- Ta [No. 229], Rh_Ta defect: r2SCAN meta-GGA (remark: the same calculation in PBEsol missed its lab check) one third of the trace of the isotropic elastic dipole tensor, Tr(P)/3 (positive if the defect expands the lattice) -6.8 eV
- clean Ir(111) surface, surface Ir atom (bonded to 9 Ir, and to W of the adsorbate; level with the adsorbate-free surface's top heavy atom) beside reacted WCl6 (split into Cl5W (on Ir) and Cl (on Ir)), coverage 0.98 per nm²: RPBE ΔSCF on r2SCAN+rVV10 geometries (remark: its lab check passed, but had no case like this; other products may be lower) Ir 4f7/2 BE (vs. EF, one-point calibration to experiment) 60.56 eV, iridium 4f7/2 core-electron binding energy shift (ΔCEBE) from the same level in the substrate -0.25 eV
- a-In–Ga–Zn–O with cation ratio In:Ga:Zn = 1:3:6, Ga atom (bonded to 4 O; 3.59 Å from the defect) at an O vacancy holding one H (charge +1; as H on metal; the missing O was bonded to 1 Ga and 3 Zn; nearest metals Ga at 1.7 Å, Zn at 2.1 Å, Zn at 2.4 Å, Zn at 2.8 Å and Zn at 3.3 Å): r2SCAN meta-GGA (remark: such values missed their lab check; a learned potential made the glass) nuclear quadrupole coupling constant C_Q of ⁷¹Ga -14.4 MHz, EFG asymmetry parameter η 0.55
- CF2* → CF* + F* on Co(0001): harmonic transition-state theory on RPBE//rev-vdW-DF2 log10 k_fwd (s⁻¹) at 200 °C 10.0, log10 k_fwd (s⁻¹) at 300 °C 10.5, log10 k_fwd (s⁻¹) at 400 °C 10.8, log10 of the reverse rate constant in s⁻¹ at 300 °C, per site at unit coverages 0.8
- Si(100)-(2×1), with one Cl on each dimer atom, etch step (*Si)SiCl3 + Cl(g) → *Si• + SiCl4(g) (Cl• breaking the last Si-Si back bond; once the site has reacted with 2 Cl2), 1.18 nm² cell: HSE06-D3(BJ)//r2SCAN+rVV10 (remark: this method missed its lab check on barriers; includes the strain of a crowded layer; semilocal DFT tends to lower or remove radicals' barriers; without the halogen atom's spin-orbit coupling) energy of the TS referenced to the separated reactants 0.32 eV
- Ta2N [No. 162], O_i migration: RPBE on rescaled r2SCAN geometries (remark: not checked against measurements) classical energy barrier to three-dimensional migration (no ZPE) 1.80 eV, activation energy for three-dimensional migration including r2SCAN zero-point energy 1.81 eV
- TiSi2 [No. 63], V_Ti defect: r2SCAN + dilute-defect thermodynamics (remark: this method missed its lab check on diffusion in compounds) effective formation energy at 300 °C in the stoichiometric crystal 0.90 eV, apparent activation energy of defect formation at 300 °C for a 0.2 at.% Si excess 0.00 eV, apparent activation energy of defect formation at 300 °C for a 0.2 at.% Ti excess 2.57 eV
- GaN, Mg_Ga defect: r2SCAN with HSE06 band edges + a polaron self-interaction correction (remark: may be too deep; the host's gap may be too narrow; this method missed its lab check) (0/-) defect level above the top of the valence band 0.32 eV, (0/-) defect level below the bottom of the conduction band 2.90 eV; vs expt.: GaN (P63mc): defect level above the valence band 0.2 eV (for Mg, acceptor, approximate value), defect level below the conduction band 0.355 eV (for Mg, trap from generic Mg-related defect, not the shallow acceptor)
- O_i defect in amorphous In-Ga-Zn oxide, cation ratio In:Ga:Zn = 2:1:2, at a site where it rests at charge 0 as a peroxide ion, with O bonded to Ga at 2.05 Å, In at 2.24 Å, and O bonded to Ga at 1.91 Å, In at 2.21 Å, Fermi level at the conduction band minimum, against ½O2: HSE06 hybrid DFT (remark: a learned potential made the glass; not checked against measurements, and a related check on crystals missed; a single hole may be bound too weakly; one site in one model) formation energy in charge state -1 0.58 eV
- gas-phase EI fragmentation TiCl2Br + e⁻ → [TiClBr]⁺ + Cl + 2e⁻: r2SCAN-D4//ωB97X-D3(BJ) (remark: not checked against measurements) thermodynamic energy threshold E_thr at 0 K 12.54 eV
- HCOOH(a) → COOH(a) + H(a) on the Mo(110) surface with a preadsorbed chlorine density of 8.9 atoms/nm², 1.12 nm² cell: r2SCAN+rVV10//rev-vdW-DF2 (remark: not checked against measurements; the layer rearranges into a higher form than its reference, and a lower one may exist) reaction energy for separately adsorbed reactants and products -0.17 eV
- amorphous Ga-Zn oxide (Ga:Zn = 2:1), O atom (bonded to 3 Ga; to 2 Ga and 1 Zn without the defect; 3.40 Å from the defect) at an O vacancy holding one H (charge -1; as H on metal; the missing O was bonded to 2 Ga and 1 Zn; nearest metals Ga at 1.3 Å, Ga at 2.0 Å, Zn at 2.1 Å, Ga at 3.1 Å and Ga at 3.3 Å): r2SCAN meta-GGA (remark: such values missed their lab check; a learned potential made the glass; metals trap two of the electrons, and in HSE06 such forms are almost never as stable as charge +1; the sign means little, as η is near 1) ¹⁷O NMR quadrupolar coupling parameter C_Q 4.18 MHz, EFG asymmetry parameter η 0.94
- α-quartz SiO2, Ag_i defect, in its lowest form at each charge: HSE06 hybrid DFT (remark: the supercell may bias an open shell's anisotropy; not checked against measurements) Fermi level above EV at which the stable charge state changes between +2 and +1, for a hydrostatic volume change of -1.5% 0.145 eV, Fermi level above EV at which the stable charge state changes between +2 and +1, for a hydrostatic volume change of +1.5% 0.067 eV, ε(+2/+1) − E_VBM at -2% biaxial (001) strain 0.199 eV, ε(+2/+1) − E_VBM at +2% biaxial (001) strain 0.006 eV, thermodynamic transition level (+2/+1) relative to the valence band maximum, uniaxial stress along [100] giving -1% strain, energetically preferred orientation 0.130 eV, thermodynamic transition level (+2/+1) relative to the valence band maximum, uniaxial stress along [100] giving +1% strain, energetically preferred orientation 0.071 eV
- monoclinic HfO2 [P21/c], interstitial Ru, net spin 0 μB at charge 0 and 1 μB at charge -1, in a metastable form at charge 0: HISS (remark: a lower electronic state was found; one charge is never the lowest (negative U); such values missed their lab check) Franck-Condon photoionization energy for electron release from charge -1 3.01 eV
- β-Si3N4 [No. 176], N_Si defect, net spin 1 μB at charge +2 and 0 μB at charge +1: HSE06 hybrid DFT configuration coordinate displacement ΔQ for the +2/+1 transition 4.31 amu^½ Å, maximum atomic displacement between charge states +2 and +1 0.73 angstrom
- an intermediate of the gas-phase ligand exchange WBr5 + BH3 → WHBr4 + BH2Br, doublet, with both the old and the new bonds: ωB97M-V//ωB97X-D3(BJ) (remark: not checked against measurements; strong spin-orbit coupling is left out) ΔH(298 K) relative to separated reactants -81.0 kJ/mol